Calculated properties

r²SCAN predicts that a neutral W vacancy in NbWS3Te (Pm) (36-atom cell) has a D(E) averaged from about 0.4 eV below to about 0.4 eV above E_F of 0.445 states/eV per atom.
r2SCAN+rVV10 predicts that a Cd(Tl) center (site 1 of 2) in Tl6SBr4 (P4/mnc, no. 128) (1 in 24) has a net spin magnetization integrated over the cell of 1 μB and a largest local spin magnetic moment μ_spin of 0.225 μB.
HSE06+D3(BJ) gives a neutral O(i) center in ordered Hf0.75Ti0.25Se2 (R-3m, no. 166) (24-atom cell) a calculated widest band gap in the vicinity of the Fermi level of 0.782 eV and a calculated HOMO-LUMO gap of 0.782 eV.
GGA-PBEsol gives Ga4BP5(11-20) (R3m, no. 160) (3.7 Å film) a specific surface energy of 0.59 J m-2.
r2SCAN+rVV10 gives ZrNiCuAl (F-43m, no. 216) a D(E) averaged from about 0.2 eV below to about 0.2 eV above E_F of 0.418 states/eV per atom and an avg. Fermi velocity v_F of 3.904 10⁵ m/s.
HSE predicts that Ga7P3Sb4 (Cm, no. 8) has a calculated HOMO-LUMO gap of 0.036 eV.
r2SCAN+SOC gives CaSn2Te3(100) (Immm, no. 71) (11.2 Å film) (remark: doubtful: it includes the strain energy of another functional's geometry) a specific surface energy of 0.40 J m-2.
HSE gives a neutral Sc(Pd) center in ScPdNiGa (F-43m, no. 216) (32-atom cell) a D(E) averaged from about 0.4 eV below to about 0.4 eV above E_F of 0.453 states/eV per atom.
r2SCAN+D3(BJ) predicts that ordered Ba0.5Sr0.5O(11-20) (P-6m2, no. 187) (9.1 Å film) (remark: doubtful: it includes the strain energy of another functional's geometry) has a specific surface energy of 1.06 J m-2.
SCAN+rVV10 gives Rb3TaSe2Po2(110) (Fmm2, no. 42) (12.7 Å film) (remark: doubtful: it includes the strain energy of another functional's geometry) a specific surface energy of 0.23 J m-2.
BEEF-vdW gives the (001) surface of La2WN4 (Fddd) (16.4 Å film) an IP of 5.22 eV.
PBEsol+DMFT predicts that MnCo3Ga4 (P4/mmm) has a maximum dynamically screened moment of a d shell in the paramagnetic state of 2.558 μB and a largest instantaneous d-electron local moment of 2.993 μB.
MACE-MPA-0 (machine-learned potential) gives Mg4NiPtS8 (C2/m, no. 12) an E_f of -0.78 eV per atom.
r²SCAN predicts that RuCrP2 (Pmc2_1, no. 26) has a D(E) averaged from about 0.2 eV below to about 0.2 eV above E_F of 0.691 states/eV per atom.
HSE gives Ba2NiB2O6(010) (C2/m, no. 12) (7.9 Å film) an IP of 6.12 eV.
PET-OMAD-S+D3(BJ) (machine-learned potential) predicts that the (100) surface of GaAl2AsSb2 (I-4m2) (4.2 Å film) has a specific surface energy of 0.77 J m-2.
r²SCAN predicts that SrRuFeO6 (P312, no. 149) has an E_f of -1.68 eV per atom.
HSE predicts that a Cd(Ca) center in Sr2CaAu2 (P4/mbm, no. 127) (1 in 6) has a D(E) averaged from about 0.4 eV below to about 0.4 eV above E_F of 0.497 states/eV per atom.
r2SCAN+SOC predicts that HfAuAg(110) (P4/mmm, no. 123) (9.9 Å film) has a calculated bandgap energy of 0.00 eV.
HSE gives an As(O) center (site 1 of 4) in post-titanite CaGe2O5 (1 in 20) (remark: doubtful) a calculated widest band gap in the vicinity of the Fermi level of 1.017 eV.
r2SCAN+D3(BJ) gives Co2AsTe2 (P6_3/mmc, no. 194) a volume of 18.7 Å^3/atom.
HSE gives Ca2Ni3P4 (P-4m2, no. 115) a D(E) averaged from about 0.4 eV below to about 0.4 eV above E_F of 0.348 states/eV per atom.
r²SCAN predicts that HfRh3Ge2 (P6_3/mmc, no. 194) has a volume of 15.1 Å^3/atom.
LDA gives a neutral Ge-on-V antisite in VCoGe (F-43m) (24-atom cell, from the pure elements) (remark: doubtful: it includes the strain energy of another functional's geometry) an E_f of 1.35 eV.
HSE gives Mg2Zn3SSe4 (Cm, no. 8) a volume of 23.7 Å^3/atom.
GGA-PBEsol predicts that a neutral Ti(Ni) center in TiNi2Cu (P4/mmm, no. 123) (32-atom cell) has a D(E) averaged from about 0.4 eV below to about 0.4 eV above E_F of 0.639 states/eV per atom, a spin polarization around the Fermi energy of 5.08 %, a net spin magnetization integrated over the cell of 1.897 μB and a largest local spin magnetic moment μ_spin of 0.601 μB.
optB86b-vdW gives a Sb(Pb) center (site 4 of 4) in Pb4Sn3Se2Te5 (Cm, no. 8) (1 in 12) (remark: doubtful: it includes the strain energy of another functional's geometry) a substitutional energy of 1.23 eV.
GGA-PBEsol gives BaLaPd2P2(11-20) (P-3m1, no. 164) (10.5 Å film) a specific surface energy of 1.21 J m-2.
HSE predicts that Ti4InSbN2(11-20) (P-6m2, no. 187) (6.3 Å film) has a calculated bandgap energy of 0.00 eV.
HLE16 predicts that AlPS4 (aluminium thiophosphate) (C2/m, no. 12) has an average electron effective mass of 0.67 m_0.
HSEsol gives a neutral V(Ca) center in Ca2AgZn4Ge3 (P-4m2, no. 115) (30-atom cell) a D(E) averaged from about 0.4 eV below to about 0.4 eV above E_F of 0.248 states/eV per atom.
SCAN+rVV10 predicts that BiSb3Te6(100) (Imm2, no. 44) (4.3 Å film) (remark: doubtful) has an electron work function of 4.17 eV.